Relaxed structures from a DFT study of the reaction ZnEt2 → ZnEt* + Et* (dissociative adsorption) on bare Ta(110)

They can include metastable forms and reference structures, such as a clean host or a free molecule. Learned potentials proposed many of the starting structures, and made any amorphous part.

A slab (C4H10Ta64Zn), relaxed in r2SCAN+rVV10 with the first 32 atoms held:
79
Lattice="11.4097 0 0 -3.8032 10.7572 0 0 0 25" pbc="T T F"
Ta 0.951 1.345 6
Ta 3.803 1.345 6
Ta 6.656 1.345 6
Ta 9.508 1.345 6
Ta 0 4.034 6
Ta 2.852 4.034 6
Ta 5.705 4.034 6
Ta 8.557 4.034 6
Ta -0.951 6.723 6
Ta 1.902 6.723 6
Ta 4.754 6.723 6
Ta 7.606 6.723 6
Ta -1.902 9.412 6
Ta 0.951 9.412 6
Ta 3.803 9.412 6
Ta 6.656 9.412 6
Ta 0 0 8.329
Ta 2.852 0 8.329
Ta 5.705 0 8.329
Ta 8.557 0 8.329
Ta -0.951 2.689 8.329
Ta 1.902 2.689 8.329
Ta 4.754 2.689 8.329
Ta 7.606 2.689 8.329
Ta -1.902 5.379 8.329
Ta 0.951 5.379 8.329
Ta 3.803 5.379 8.329
Ta 6.656 5.379 8.329
Ta -2.852 8.068 8.329
Ta 0 8.068 8.329
Ta 2.852 8.068 8.329
Ta 5.705 8.068 8.329
Ta 0.946 1.349 10.65
Ta 9.507 1.339 10.641
Ta 6.665 1.356 10.627
Ta 0.002 4.036 10.638
Ta 2.849 4.031 10.646
Ta 8.558 4.03 10.644
Ta -0.957 6.711 10.632
Ta 6.657 9.417 10.644
Ta 3.802 1.339 10.66
Ta 5.697 4.042 10.652
Ta 1.907 6.727 10.674
Ta 4.756 6.72 10.661
Ta 7.599 6.728 10.652
Ta -1.893 9.417 10.658
Ta 0.953 9.412 10.656
Ta 3.799 9.404 10.676
Ta 5.7 0.036 12.85
Ta 2.846 0.006 12.925
Ta 11.393 0.007 12.891
Ta -0.952 2.692 12.877
Ta 1.888 2.702 12.893
Ta 4.743 2.701 12.889
Ta 7.608 2.68 12.887
Ta -1.901 5.374 12.888
Ta 0.939 5.398 12.861
Ta 3.82 5.361 12.877
Ta 6.692 5.354 12.895
Ta -2.852 8.073 12.886
Ta -0.022 8.066 12.861
Ta 5.739 8.058 12.87
Ta 4.741 10.741 12.866
Ta 2.814 8.071 13.239
H 3.386 7.092 14.954
Zn 1.124 9.348 15.09
C 2.84 7.961 15.499
H 4.619 9.187 15.796
H 2.771 0.684 15.985
H 2.127 7.396 16.111
C 3.853 8.676 16.385
H -1.706 9.883 16.449
C -0.967 10.637 16.73
C 0.438 10.056 16.8
H 3.354 9.432 16.997
H 4.96 0.062 17.118
H 4.356 7.979 17.064
H 0.492 9.242 17.532
H 2.517 0.314 17.684

A slab (C4H10Ta64Zn), relaxed in r2SCAN+rVV10 with the first 32 atoms held:
79
Lattice="11.4097 0 0 -3.8032 10.7572 0 0 0 25" pbc="T T F"
Ta 0.951 1.345 6
Ta 3.803 1.345 6
Ta 6.656 1.345 6
Ta 9.508 1.345 6
Ta 0 4.034 6
Ta 2.852 4.034 6
Ta 5.705 4.034 6
Ta 8.557 4.034 6
Ta -0.951 6.723 6
Ta 1.902 6.723 6
Ta 4.754 6.723 6
Ta 7.606 6.723 6
Ta -1.902 9.412 6
Ta 0.951 9.412 6
Ta 3.803 9.412 6
Ta 6.656 9.412 6
Ta 0 0 8.329
Ta 2.852 0 8.329
Ta 5.705 0 8.329
Ta 8.557 0 8.329
Ta -0.951 2.689 8.329
Ta 1.902 2.689 8.329
Ta 4.754 2.689 8.329
Ta 7.606 2.689 8.329
Ta -1.902 5.379 8.329
Ta 0.951 5.379 8.329
Ta 3.803 5.379 8.329
Ta 6.656 5.379 8.329
Ta -2.852 8.068 8.329
Ta 0 8.068 8.329
Ta 2.852 8.068 8.329
Ta 5.705 8.068 8.329
Ta 0.951 1.336 10.641
Ta 9.508 1.345 10.623
Ta 6.655 1.352 10.642
Ta -0.001 4.03 10.647
Ta 8.55 4.033 10.638
Ta 0.971 9.412 10.649
Ta 3.805 9.416 10.647
Ta 6.663 9.414 10.637
Ta 3.803 1.345 10.662
Ta 2.833 4.034 10.651
Ta 5.687 4.047 10.65
Ta -0.946 6.705 10.652
Ta 1.901 6.723 10.689
Ta 4.749 6.742 10.652
Ta 7.606 6.724 10.661
Ta -1.883 9.399 10.651
Ta 8.556 0.016 12.839
Ta 10.459 2.674 12.838
Ta 5.689 0.031 12.881
Ta 1.918 2.656 12.88
Ta 4.78 2.697 12.898
Ta 7.598 2.698 12.897
Ta 3.749 5.412 12.86
Ta 6.659 5.352 12.899
Ta 9.46 5.382 12.877
Ta 0.056 8.033 12.86
Ta -2.855 8.095 12.9
Ta 5.754 8.069 12.877
Ta -3.795 10.745 12.897
Ta -0.974 10.749 12.899
Ta 0.903 5.33 13.128
Ta 2.899 8.116 13.124
H -0.122 4.857 14.984
H 3.914 8.6 14.988
Zn 1.91 6.718 15.095
C 0.659 5.262 15.698
C 3.157 8.167 15.71
H 1.863 3.446 15.797
H 1.866 9.92 15.86
H 3.813 7.562 16.346
H 0.027 5.875 16.352
C 1.257 4.079 16.453
C 2.541 9.328 16.485
H 0.48 3.446 16.894
H 3.307 10.005 16.877
H 1.913 4.418 17.258
H 1.952 8.964 17.33

A slab (C4H10Ta64Zn), relaxed in r2SCAN+rVV10 with the first 32 atoms held:
79
Lattice="11.4097 0 0 -3.8032 10.7572 0 0 0 25" pbc="T T F"
Ta 0.951 1.345 6
Ta 3.803 1.345 6
Ta 6.656 1.345 6
Ta 9.508 1.345 6
Ta 0 4.034 6
Ta 2.852 4.034 6
Ta 5.705 4.034 6
Ta 8.557 4.034 6
Ta -0.951 6.723 6
Ta 1.902 6.723 6
Ta 4.754 6.723 6
Ta 7.606 6.723 6
Ta -1.902 9.412 6
Ta 0.951 9.412 6
Ta 3.803 9.412 6
Ta 6.656 9.412 6
Ta 0 0 8.329
Ta 2.852 0 8.329
Ta 5.705 0 8.329
Ta 8.557 0 8.329
Ta -0.951 2.689 8.329
Ta 1.902 2.689 8.329
Ta 4.754 2.689 8.329
Ta 7.606 2.689 8.329
Ta -1.902 5.379 8.329
Ta 0.951 5.379 8.329
Ta 3.803 5.379 8.329
Ta 6.656 5.379 8.329
Ta -2.852 8.068 8.329
Ta 0 8.068 8.329
Ta 2.852 8.068 8.329
Ta 5.705 8.068 8.329
Ta 0.95 1.348 10.644
Ta 6.659 1.347 10.647
Ta 9.506 1.342 10.638
Ta 0.001 4.04 10.641
Ta 2.843 4.022 10.628
Ta 8.562 4.029 10.649
Ta -0.952 6.719 10.645
Ta 6.662 9.425 10.631
Ta 3.811 1.336 10.653
Ta 5.706 4.04 10.66
Ta 1.906 6.732 10.676
Ta 4.752 6.724 10.656
Ta 7.598 6.719 10.658
Ta -1.893 9.408 10.653
Ta 0.949 9.415 10.661
Ta 3.797 9.408 10.674
Ta -0.002 0.005 12.889
Ta 2.815 0.026 12.895
Ta 5.688 0.016 12.877
Ta 1.9 2.7 12.889
Ta 4.764 2.676 12.889
Ta 7.62 2.678 12.894
Ta 10.459 2.686 12.876
Ta 3.809 5.342 12.851
Ta -1.885 5.372 12.892
Ta 0.964 5.394 12.866
Ta 6.664 5.372 12.923
Ta -0.034 8.078 12.87
Ta 5.727 8.07 12.859
Ta 8.557 8.064 12.885
Ta 4.765 10.739 12.862
Ta 2.889 8.061 13.239
H 2.286 9.01 14.956
Zn 4.589 6.792 15.089
C 2.862 8.161 15.502
H 1.125 6.881 15.818
H 6.809 4.766 15.989
H 3.564 8.748 16.104
C 1.875 7.424 16.4
H 7.429 6.345 16.459
C 6.713 5.566 16.735
C 5.29 6.101 16.8
H 2.399 6.694 17.021
H 4.595 5.313 17.112
H 1.35 8.113 17.07
H 5.205 6.91 17.534
H 7.042 5.141 17.69

A slab (C4H10Ta64Zn), relaxed in r2SCAN+rVV10 with the first 32 atoms held:
79
Lattice="11.4097 0 0 -3.8032 10.7572 0 0 0 25" pbc="T T F"
Ta 0.951 1.345 6
Ta 3.803 1.345 6
Ta 6.656 1.345 6
Ta 9.508 1.345 6
Ta 0 4.034 6
Ta 2.852 4.034 6
Ta 5.705 4.034 6
Ta 8.557 4.034 6
Ta -0.951 6.723 6
Ta 1.902 6.723 6
Ta 4.754 6.723 6
Ta 7.606 6.723 6
Ta -1.902 9.412 6
Ta 0.951 9.412 6
Ta 3.803 9.412 6
Ta 6.656 9.412 6
Ta 0 0 8.329
Ta 2.852 0 8.329
Ta 5.705 0 8.329
Ta 8.557 0 8.329
Ta -0.951 2.689 8.329
Ta 1.902 2.689 8.329
Ta 4.754 2.689 8.329
Ta 7.606 2.689 8.329
Ta -1.902 5.379 8.329
Ta 0.951 5.379 8.329
Ta 3.803 5.379 8.329
Ta 6.656 5.379 8.329
Ta -2.852 8.068 8.329
Ta 0 8.068 8.329
Ta 2.852 8.068 8.329
Ta 5.705 8.068 8.329
Ta 9.507 1.346 10.641
Ta 3.799 1.351 10.647
Ta -0.008 4.031 10.634
Ta 2.854 4.029 10.646
Ta 5.717 4.027 10.643
Ta 8.563 4.036 10.64
Ta -0.947 6.728 10.645
Ta 7.611 6.723 10.648
Ta 3.799 9.427 10.646
Ta 6.648 9.415 10.646
Ta 6.648 1.336 10.665
Ta 0.944 1.351 10.651
Ta 1.897 6.726 10.653
Ta 4.758 6.727 10.652
Ta -1.913 9.42 10.65
Ta 0.942 9.414 10.671
Ta 11.373 0.019 12.903
Ta 2.778 0.081 12.909
Ta 1.871 2.726 12.917
Ta 4.753 2.683 12.87
Ta 7.608 2.677 12.867
Ta 10.44 2.708 12.89
Ta -1.881 5.4 12.883
Ta 0.96 5.389 12.894
Ta 3.804 5.359 12.89
Ta 6.682 5.363 12.891
Ta 2.91 8.02 12.884
Ta 0.045 8.086 12.943
Ta 5.741 8.06 12.91
Ta 8.522 8.089 12.88
Ta 4.75 10.752 12.884
Ta 1.846 10.725 13.05
C 0.306 9.843 14.653
H 6.162 0.042 15.044
H 0.086 8.781 14.97
H -0.623 10.385 14.984
Zn 2.311 6.468 15.119
C 1.446 10.32 15.551
H 1.896 9.495 16.105
H 4.928 0.348 16.236
C 2.095 6.718 17.057
H 0.224 7.854 17.082
H -0.001 6.119 17.174
H 2.739 7.542 17.382
H 2.506 5.813 17.518
C 0.649 6.936 17.498
H 0.559 7.011 18.587

A slab (C4H10Ta64Zn), relaxed in r2SCAN+rVV10 with the first 32 atoms held:
79
Lattice="11.4097 0 0 -3.8032 10.7572 0 0 0 25" pbc="T T F"
Ta 0.951 1.345 6
Ta 3.803 1.345 6
Ta 6.656 1.345 6
Ta 9.508 1.345 6
Ta 0 4.034 6
Ta 2.852 4.034 6
Ta 5.705 4.034 6
Ta 8.557 4.034 6
Ta -0.951 6.723 6
Ta 1.902 6.723 6
Ta 4.754 6.723 6
Ta 7.606 6.723 6
Ta -1.902 9.412 6
Ta 0.951 9.412 6
Ta 3.803 9.412 6
Ta 6.656 9.412 6
Ta 0 0 8.329
Ta 2.852 0 8.329
Ta 5.705 0 8.329
Ta 8.557 0 8.329
Ta -0.951 2.689 8.329
Ta 1.902 2.689 8.329
Ta 4.754 2.689 8.329
Ta 7.606 2.689 8.329
Ta -1.902 5.379 8.329
Ta 0.951 5.379 8.329
Ta 3.803 5.379 8.329
Ta 6.656 5.379 8.329
Ta -2.852 8.068 8.329
Ta 0 8.068 8.329
Ta 2.852 8.068 8.329
Ta 5.705 8.068 8.329
Ta 3.805 1.34 10.647
Ta 6.657 1.338 10.64
Ta 9.507 1.345 10.641
Ta 0.946 1.352 10.647
Ta -0.014 4.034 10.646
Ta 5.716 4.024 10.643
Ta 4.759 6.722 10.646
Ta 7.599 6.725 10.647
Ta 0.948 9.408 10.645
Ta 3.803 9.42 10.634
Ta 2.85 4.028 10.652
Ta 8.563 4.043 10.665
Ta -0.956 6.731 10.672
Ta 1.897 6.726 10.653
Ta -1.913 9.421 10.651
Ta 6.648 9.416 10.652
Ta 2.821 0.029 12.878
Ta 8.534 0.011 12.888
Ta 11.38 0.029 12.905
Ta -0.947 2.695 12.882
Ta 1.921 2.661 12.912
Ta 4.779 2.667 12.889
Ta 7.619 2.692 12.869
Ta 1.016 5.342 12.885
Ta 3.824 5.383 12.891
Ta 6.662 5.381 12.87
Ta -0.006 8.024 12.943
Ta 2.845 8.054 12.892
Ta 5.659 8.083 12.919
Ta 8.456 8.112 12.908
Ta 1.89 10.728 12.88
Ta -1.89 5.441 13.049
C -1.57 7.188 14.652
H 9.595 4.938 15.047
H -0.643 7.751 14.97
H -2.393 7.881 14.983
Zn 2.297 6.411 15.122
C -1.637 5.955 15.551
H -0.7 5.793 16.086
H 8.94 6.006 16.253
C 2.006 6.543 17.061
H 0.287 7.897 17.095
H 1.834 8.717 17.162
H 1.46 5.655 17.399
H 3.001 6.477 17.515
C 1.301 7.826 17.499
H 1.212 7.893 18.589

A slab (C4H10Ta64Zn), relaxed in r2SCAN+rVV10 with the first 32 atoms held:
79
Lattice="11.4097 0 0 -3.8032 10.7572 0 0 0 25" pbc="T T F"
Ta 0.951 1.345 6
Ta 3.803 1.345 6
Ta 6.656 1.345 6
Ta 9.508 1.345 6
Ta 0 4.034 6
Ta 2.852 4.034 6
Ta 5.705 4.034 6
Ta 8.557 4.034 6
Ta -0.951 6.723 6
Ta 1.902 6.723 6
Ta 4.754 6.723 6
Ta 7.606 6.723 6
Ta -1.902 9.412 6
Ta 0.951 9.412 6
Ta 3.803 9.412 6
Ta 6.656 9.412 6
Ta 0 0 8.329
Ta 2.852 0 8.329
Ta 5.705 0 8.329
Ta 8.557 0 8.329
Ta -0.951 2.689 8.329
Ta 1.902 2.689 8.329
Ta 4.754 2.689 8.329
Ta 7.606 2.689 8.329
Ta -1.902 5.379 8.329
Ta 0.951 5.379 8.329
Ta 3.803 5.379 8.329
Ta 6.656 5.379 8.329
Ta -2.852 8.068 8.329
Ta 0 8.068 8.329
Ta 2.852 8.068 8.329
Ta 5.705 8.068 8.329
Ta 9.507 1.346 10.641
Ta 3.798 1.351 10.647
Ta -0.007 4.032 10.636
Ta 2.854 4.029 10.646
Ta 5.717 4.027 10.643
Ta 8.564 4.035 10.64
Ta -0.947 6.729 10.647
Ta 7.612 6.723 10.648
Ta 3.799 9.427 10.643
Ta 6.647 9.415 10.648
Ta 6.649 1.335 10.665
Ta 0.944 1.351 10.652
Ta 1.896 6.726 10.651
Ta 4.758 6.727 10.651
Ta -1.914 9.421 10.651
Ta 0.941 9.414 10.673
Ta 11.372 0.019 12.905
Ta 2.778 0.08 12.908
Ta 1.87 2.727 12.918
Ta 4.752 2.683 12.87
Ta 7.607 2.677 12.868
Ta 10.44 2.708 12.888
Ta -1.879 5.398 12.88
Ta 0.963 5.393 12.897
Ta 3.807 5.355 12.889
Ta 6.682 5.366 12.889
Ta 2.905 8.022 12.873
Ta 0.042 8.088 12.949
Ta 5.738 8.059 12.913
Ta 8.519 8.088 12.878
Ta 4.748 10.751 12.882
Ta 1.847 10.725 13.052
C 0.307 9.846 14.659
H 6.143 0.091 15.046
H 0.092 8.786 14.984
H -0.624 10.39 14.984
Zn 2.333 6.476 15.116
C 1.444 10.337 15.553
H 1.917 9.517 16.094
H 4.916 0.351 16.249
C 2.414 6.836 17.046
H 3.932 8.413 16.983
H 4.588 6.808 17.219
H 1.569 7.474 17.329
C 3.745 7.454 17.475
H 2.251 5.878 17.551
H 3.787 7.631 18.555

A slab (C4H10Ta64Zn), relaxed in r2SCAN+rVV10 with the first 32 atoms held:
79
Lattice="11.4097 0 0 -3.8032 10.7572 0 0 0 25" pbc="T T F"
Ta 0.951 1.345 6
Ta 3.803 1.345 6
Ta 6.656 1.345 6
Ta 9.508 1.345 6
Ta 0 4.034 6
Ta 2.852 4.034 6
Ta 5.705 4.034 6
Ta 8.557 4.034 6
Ta -0.951 6.723 6
Ta 1.902 6.723 6
Ta 4.754 6.723 6
Ta 7.606 6.723 6
Ta -1.902 9.412 6
Ta 0.951 9.412 6
Ta 3.803 9.412 6
Ta 6.656 9.412 6
Ta 0 0 8.329
Ta 2.852 0 8.329
Ta 5.705 0 8.329
Ta 8.557 0 8.329
Ta -0.951 2.689 8.329
Ta 1.902 2.689 8.329
Ta 4.754 2.689 8.329
Ta 7.606 2.689 8.329
Ta -1.902 5.379 8.329
Ta 0.951 5.379 8.329
Ta 3.803 5.379 8.329
Ta 6.656 5.379 8.329
Ta -2.852 8.068 8.329
Ta 0 8.068 8.329
Ta 2.852 8.068 8.329
Ta 5.705 8.068 8.329
Ta 3.799 1.349 10.65
Ta 9.508 1.342 10.648
Ta 6.659 1.354 10.632
Ta 0.002 4.035 10.648
Ta 2.844 4.031 10.636
Ta 5.712 4.027 10.645
Ta 8.564 4.03 10.648
Ta -0.959 6.717 10.632
Ta 7.615 6.719 10.645
Ta -1.907 9.415 10.65
Ta 6.656 9.421 10.636
Ta 0.944 1.35 10.656
Ta 1.893 6.732 10.657
Ta 4.764 6.716 10.651
Ta 0.94 9.42 10.682
Ta 3.792 9.418 10.657
Ta 5.694 0.042 12.932
Ta 11.36 0.031 12.889
Ta 1.856 2.728 12.889
Ta 4.734 2.684 12.876
Ta 7.599 2.665 12.89
Ta 10.425 2.713 12.893
Ta -1.88 5.394 12.891
Ta 0.965 5.398 12.905
Ta 3.827 5.353 12.896
Ta 6.665 5.37 12.896
Ta 2.933 8.012 12.891
Ta -2.853 8.089 12.876
Ta -0.044 8.063 12.932
Ta 5.737 8.053 12.895
Ta 4.741 10.739 12.905
Ta 2.839 0.01 13.001
C 0.413 9.794 14.618
H 0.462 8.705 14.925
H 1.455 10.111 14.925
H 2.391 0.327 15.035
Zn 4.431 6.953 15.13
C -0.577 10.492 15.551
H 3.71 0.489 16.171
H -1.129 9.782 16.167
H 2.003 7.618 16.877
H 3.041 9.043 16.897
C 4.128 7.156 17.055
C 2.91 8.042 17.32
H 3.992 6.161 17.49
H 5.029 7.583 17.507
H 2.715 8.168 18.39
